Calculated properties

rSCAN predicts that an isolated sheet of YFBr$_2$ (P6$_3$/mmc) (3-layer) has an ionization energy of 7.9 eV.

r2SCAN meta-GGA gives a Sn-for-Ga substitution in Zr$_2$GaSb$_3$ (P$\bar{4}$m2) (1 in every 4 substituted) a lattice constant a of 3.961 Å, a lattice constant c of 8.781 Å, a mean distance from the doped site to its 8 nearest neighbours of 2.968 Å and a change in volume per atom of 1.626 %.

r2SCAN meta-GGA predicts that SrHfPt(100) (P4/nmm) (11.7-Å-thick slab) has a work function of 3.1 eV.

DFT-LDA predicts that GaAl$_2$PSb$_2$ (Imm2) has a mean electron effective mass of 0.17 m_e.

HSEsol gives Ba$_2$MgAu$_6$Si (R$\bar{3}$m) (remark: doubtful) a density of states within about 0.2 eV of the Fermi level of 0.324 states/eV per atom.

DFT (PBEsol) predicts that Ru$_3$NiAl$_6$(010) (Amm2) (4.3-Å-thick slab) has a work function of 4.7 eV.

SevenNet-0 (machine-learned potential) predicts that Ga$_3$Al$_2$P$_3$Sb$_2$(100) (Imm2) (8.1-Å-thick slab) has a surface energy of 0.5 J/m2.

r²SCAN+D3(BJ) gives a neutral Zr vacancy (site 2 of 3) in HfZr$_3$STe$_7$ (P3m1) (48-atom supercell) a density of states within about 0.4 eV of the Fermi level of 0.308 states/eV per atom.

PBEsol+D3(BJ) gives an I-for-Te substitution (site 2 of 2) in BiTe$_2$Br$_4$ (P$\bar{1}$) (1 in every 8 substituted) (remark: doubtful: it includes the strain energy of another functional's geometry) a substitution energy of -0.2 eV.

DD-PBE0 predicts that AgGaSeTe (I212121) has a theoretical widest gap near the Fermi level of 1.031 eV and a theoretical gap between filled and empty levels of 1.031 eV.

HSE06@PBE predicts that the (111) surface of Mg2Si (Fm-3m) (3.7 Å film) has a theoretical smallest direct gap of 1.613 eV. In experiments on bulk Mg2Si (Fm-3m), the smallest direct gap is 2.17 eV.

HSE06 hybrid DFT gives Hg2Al3GaSe4Te4 (C2) a formation energy of -0.6 eV/atom.